DFT results

Q: What does MACE-MPA-0 (machine-learned potential) give for Ni₅Mn [No. 65] (+3.38% [100]/[010] shear strain)?
A: The softest optical mode frequency at q = 0 (negative if unstable) is 158.0 cm^-1.